DFT results

Calculations on O-deficient, Cd-doped monoclinic HfO2 (P21/c), 9.38% of cation sites holding Cd and 4.69% of O sites empty for charge neutrality (stress-free, one quasi-random Hf29Cd3O61 cell) with LDA yield a mean static permittivity (at fixed strain) of 17.5, a lowest principal static permittivity (at fixed strain) of 15.1, a middle principal static permittivity (at fixed strain) of 18.1 and a highest principal static permittivity (at fixed strain) of 19.4.
With RPBE//rev-vdW-DF2, we obtain for Al(CH3)I on the (110) surface of molybdenum (remark: the same calculation in rev-vdW-DF2 missed its lab check; an adsorbate has partly split; a pose with a barely broken bond is lower; some starts fell apart, so it may be short-lived) a formation energy (against Al(s), CH4(g), HI(g) and H2(g)) of -2.11 eV.
Calculations on a Ga atom (bonded to 5 O; 3.61 Å from the defect) at interstitial H (charge +1; as a hydroxyl; nearest metals Ga at 2.5 Å, In at 2.7 Å, Zn at 3.0 Å, In at 3.2 Å and Ga at 3.6 Å) in melt-quenched amorphous InGaZnO4 (quench rate 270 K/ps) with HSE06 on r2SCAN geometries (remark: such values missed their lab check; a learned potential made the glass; the sign means little, as η is near 1) yield a quadrupole coupling C_Q of ⁷¹Ga of 7.7 MHz.
Calculations on chlorine on the oxygen site (ClO) in alpha-Ga2O3 with r²SCAN yield a Bader charge of the Cl atom (defect charge +1) of -0.63 e.
With PBEsol on rescaled r2SCAN geometries, we obtain for a free-standing 0.49 nm diameter [110] nanowire of TiN [Fm-3m] (6 atoms per repeat, as Ti3N3) a density of states at the Fermi level of 0.507 states/(eV atom).
Calculations on the aqueous conversion of [Ag(C3H4N2)(OH)] (linear, singlet, ligand bound by 1 ring N, protonated at ring N) to [Ag(C3H3N2)(H2O)] (linear, singlet, ligand bound by 1 ring N) (balanced by liquid water; ligand, in any protonation state: pyrazole) with ωB97M-V/SMD//B3LYP-D4 with 12 explicit outer waters and a learned potential's vibrations (remark: not checked against measurements; unsure by about 10 kJ/mol) yield a standard Gibbs energy change at 25 °C of 22.0 kJ/mol.
Calculations on cyclo[C(CH2CH3)(O)CHCHCHCH]* → EtCp* + O* on Co(0001) with r2SCAN+rVV10//rev-vdW-DF2 (remark: the same calculation in rev-vdW-DF2 missed its lab check) yield an activation barrier from the adsorbed reactant of 0.81 eV.
With optB88-vdW//rev-vdW-DF2, we obtain for the reaction C2H4* + O* → CH2CH* + OH* on Ru(10-11) (remark: not checked against measurements) a reaction energy (each species adsorbed separately) of 0.34 eV.
Calculations on *BF3 → *BF2 + *F over W(110) with optB88-vdW//rev-vdW-DF2 (remark: not checked against measurements) yield a reaction energy (each species adsorbed separately) of 0.12 eV.
Calculations on the initial uptake of tetraisopropoxohafnium after the inhibitor acetylacetone (enol) (100 Pa; a layer with a one-molecule gap in each cell wherever it stays) on bare W(110) versus amorphous Si3N4 with 4.3 NH2 and 4.3 NH per nm² (precursor at 10 Pa) with transition-state theory on r2SCAN+rVV10 (no better than guessing on published processes) (remark: this method missed its lab check on sticking probabilities; first steps on ideal surfaces, not a film's selectivity; one patch of a glass that a learned potential made; the limits are for a further step that takes 1 s or no time; the slab has a lower form; this approach missed its lab check on selectivity; uptake on W(110) is rough) yield a lower limit of log10 of the uptake rate on W(110) over that on Si3N4 (150 °C) of -4.5, a lower limit of log10 of the uptake rate on W(110) over that on Si3N4 (250 °C) of -8.0, a lower limit of log10 of the uptake rate on W(110) over that on Si3N4 (350 °C) of -9.8, a upper limit of log10 of the uptake rate on W(110) over that on Si3N4 (150 °C) of 0.0, a upper limit of log10 of the uptake rate on W(110) over that on Si3N4 (250 °C) of 0.0 and a upper limit of log10 of the uptake rate on W(110) over that on Si3N4 (350 °C) of 0.4.
Calculations on gas-phase MoH2Cl fragmenting into MoH2 and atomic chlorine with r2SCAN-D4//ωB97X-D3(BJ) (remark: not checked against measurements) yield a bond dissociation energy at 0 K of 4.01 eV.
Calculations on the reaction SiH(SiH3)(OH)-SiH3 + HF (Si-Si cleavage, aqueous, Si cluster model) (3 further explicit waters, etchant at 1 mol/L, associative path) with r2SCAN-D4/SMD//B3LYP-D4 (remark: this method missed its lab check; the change with temperature is unreliable) yield a log10 of the Eyring rate per bond in s⁻¹ (80 °C, 1 mol/L of etchant) of -1.3.
With HSE06 on r2SCAN geometries, we obtain for an In atom (bonded to 5 O; 3.54 Å from the defect) at an O vacancy holding one H (charge -1; as H on metal; the missing O was bonded to 1 In and 2 Ga; nearest metals Ga at 1.5 Å, Ga at 1.7 Å, In at 2.7 Å, Zn at 3.1 Å and In at 3.5 Å) in amorphous In-Ga-Zn oxide (In:Ga:Zn = 1:3:2) (remark: such values missed their lab check, which had only other elements; a learned potential made the glass; metals trap two of the electrons, and in HSE06 such forms are almost never as stable as charge +1) a quadrupole coupling C_Q of ¹¹⁵In of -224 MHz.
Calculations on B-O bond breaking by aqueous NH3 etchant in a B(OH)2-OSi(OH)3 cluster model of BSG (borosilicate glass) (3 further explicit waters, etchant at 1 mol/L, associative path) with ωB97M-V/SMD//B3LYP-D4 (remark: this method missed its lab check) yield a Gibbs energy of the product complex relative to the separated reactants (25 °C) of 16.5 kJ/mol.
Calculations on magnesium on the aluminum site (MgAl) in rhombohedral perovskite AlLaO3 (in its lowest form at each charge) with DD-r2SCAN (remark: rough, as the host's stress is far from linear; not checked against measurements) yield a lowest principal value of the elastic dipole (positive if it expands the crystal) (charge -1, Fermi level at the valence band top) of 8.7 eV, a middle principal value of the elastic dipole (positive if it expands the crystal) (charge -1, Fermi level at the valence band top) of 9.6 eV and a highest principal value of the elastic dipole (positive if it expands the crystal) (charge -1, Fermi level at the valence band top) of 9.6 eV.
Calculations on the band of the rock of CH3 bonded to Si (the 2nd highest in wavenumber of 3 such; 2 modes per cell) at the reacting site after the step O-H* + SiMe3(NMe2) → O-SiMe3* + HNMe2 on hydroxylated α-Al2O3(0001), with 15.3 bridging OH per nm² (1.4 nm² cell) with GGA-PBEsol (remark: not checked against measurements; the product may have lower forms; rough, from few k-points) yield an infrared intensity (per cell, summed over both in-plane directions) of 320 km/mol.
With rev-vdW-DF2, we obtain for CH3CH2CH3 adsorbed on Cu(111) a zero-point energy change on adsorption of -0.01 eV, a net Bader charge on the adsorbate of -0.04 e, a work function change on adsorption (one adsorbate per 0.9 nm²) of -0.29 eV and a highest harmonic wavenumber of the adsorbate of 2996 cm-1.
With r2SCAN ΔSCF on r2SCAN+rVV10 geometries, we obtain for a C atom (in C2H6ClSi; bonded to 3 H and Si; one of 2 alike) of the adsorbed product of the step O-H* + SiMe3Cl → O-SiMe2Cl* + CH4 on amorphous SiO2 surface with OH at an areal density of 4.1 nm⁻² (coverage 0.69 per nm²) (remark: not checked against measurements; one small patch, and a learned potential made the glass; the surface is metastable, as it has a lower form; the product may have lower forms) a core-level C 1s binding-energy shift (relative to C bonded to 3 H and Si in gaseous SiMe3Cl) of 0.01 eV, an initial-state part of the C 1s shift (relative to C bonded to 3 H and Si in gaseous SiMe3Cl) of 0.60 eV and a final-state (screening) part of the C 1s shift (relative to C bonded to 3 H and Si in gaseous SiMe3Cl) of -0.59 eV.
Calculations on SiIOC(CH3)(CHC(CH3)(O))* → SiOC(CH3)(CHC(CH3)(O))* + I* on Ni/Si-terminated NiSi(111) with r2SCAN+rVV10//rev-vdW-DF2 (remark: the same calculation in rev-vdW-DF2 missed its lab check) yield an activation barrier from the adsorbed reactant of 0.47 eV.
With HSE06 (partly with r2SCAN force constants) + T-matrix and Boltzmann transport, we obtain for copper on the aluminum site (CuAl) in AlAs (charge -2, no free-carrier scattering) (remark: the same calculation in r2SCAN missed its lab check on dopants that give free carriers; the defect's scattering is probably a little low) a threshold defect concentration (lowering the lattice thermal conductivity at 300 K by 10%) of 3.7e+18 cm⁻³ and a threshold defect concentration (lowering the lattice thermal conductivity at 300 K by 50%) of 5.8e+19 cm⁻³.
With r2SCAN+rVV10 on rescaled r2SCAN geometries, we obtain for one fluorine atom captured by a single vacancy in Ti [P6_3/mmc] (F next to 5 Ti, including the vacancy's formation, F taken from HF with release of H2) (remark: not checked against measurements) a solution energy (without zero-point energy) of 0.53 eV and a solution energy (with zero-point energy from r2SCAN) of 0.48 eV.
Calculations on hydrogen interstitial (H_i) in amorphous Ga-Zn oxide with Ga:Zn = 2:1 (mean over samples, Fermi level at the conduction band minimum, against ½H2) with HISS (remark: a learned potential made the glass; not checked against measurements) yield a formation energy at the most stable site (charge +1) of -0.07 eV and a formation energy at the most stable site (charge -1, counting only the hydride at -1) of -0.34 eV.
Calculations on the junction formed by CsCl-type RhAl(110) on bcc W(110) (listed from the bottom up, matched at 11:6 surface cells, strained by up to 0.9%, each crystal's close-packed rows turned from the last one's by 9°) with RPBE (remark: the same calculation in r2SCAN missed its lab check; an idealized interface) yield a work of adhesion (between the lower W and the upper RhAl) of 3.26 J/m².
With optB86b-vdW on r2SCAN geometries, we obtain for La on Al's site in TiAl3 [I4/mmm] (the lowest of the inequivalent sites) (remark: not checked against measurements) a solution energy (against bulk La and bulk Al) of 2.20 eV.
With GGA-PBEsol, we obtain for F interstitial in a metal–insulator–metal stack of amorphous HfO2 with Ru(0001) electrodes (2.1 Å from the electrode's outer plane at interface 1, 10.5×10¹³ per cm²) (remark: one site in one model) a number of Bader electrons that the electrode gains from the defect of -0.55 and a Bader charge of the F atom of -0.74 e.
Calculations on the gas-phase dipolar dissociation e⁻ + Ni(CO)(PF3) → Ni(PF3)⁻ + CO⁺ + e⁻ with ωB97M-V//ωB97X-D3(BJ) (remark: not checked against measurements) yield a thermochemical threshold energy at 0 K of 15.23 eV.
With rev-vdW-DF2//r2SCAN+rVV10, we obtain for O-substituted β-Si3N4(10-10) (initially bare, 2 N → 3 O per site, 4.5 sites/nm²) (1.32 nm² cell) (remark: a rebuilt layer, which a real surface needn't reach; the slab may be too thin) a shift of the vacuum level from the unmodified surface (against the potential deep in the slab) of -0.77 eV.
With rev-vdW-DF2 with spin-orbit coupling, we obtain for a vdW bilayer of GaSe with zero twist angle and AbbA BccB stacking (sites lettered from the bottom, anions in capitals) (remark: not checked against measurements) a mean electrostatic potential at the upper layer's atoms minus the lower's of -25.5 mV.
Calculations on 2H-MoSe2 (P63/mmc) substitutionally doped with tantalum to 5.0×10²⁰ cm⁻³ (3.12% of the molybdenum sites) (bulk layered crystal, periodic array of neutral dopants, at the undoped r2SCAN+rVV10 lattice, no spin-orbit coupling) with TASK on r2SCAN+rVV10 geometries (remark: not checked against measurements; the sampled k-points may miss some valleys) yield a Fermi level below the valence band edge of 0.217 eV and a Fermi level below the conduction band edge of 1.403 eV.
Calculations on an O vacancy near the interface of amorphous HfO2 on amorphous InGaZn4O7 (0.6 Å into the amorphous InGaZn4O7 from interface 1, total charge 0, reaction: the O vacancy + H2 → 2 H on its cations) with r²SCAN (remark: one path at one site in one model; the H2 is bound to the site; the reactants have a lower arrangement; not checked against measurements) yield an energy of the initial state relative to the neutral site alone and H2 in the gas of 1.17 eV.
With r²SCAN, we obtain for a Ga atom (bonded to 4 O; 2.92 Å from the defect) at an O vacancy holding two H (charge 0; as two H on metals; the missing O was bonded to 1 In, 2 Ga and 1 Zn; nearest metals Zn at 1.9 Å, Ga at 2.0 Å, In at 2.2 Å, Ga at 3.0 Å and Ga at 3.2 Å) in amorphous 1:2:1 indium-gallium-zinc oxide (remark: not checked against measurements; a learned potential made the glass; includes a lasting rearrangement of the glass; with the core hole its sign may differ) an initial-state Ga 1s binding-energy shift (relative to its element's mean in the defect-free film) of -0.30 eV and an initial-state Ga 1s binding-energy shift (relative to the same atom without the defect) of -0.11 eV.
With RPBE on rescaled rev-vdW-DF2 geometries, we obtain for Sb in place of one Rh atom 0.7 Å below the stepped Rh(211) surface (remark: the same calculation in rev-vdW-DF2 missed its lab check on pure metals) a substitution energy (Sb taken from gaseous SbH3 minus 3/2 H2, Rh returned to solid Rh) of -2.84 eV and a segregation energy (from the like site 4.5 Å deep, negative if this site is favored) of -1.64 eV.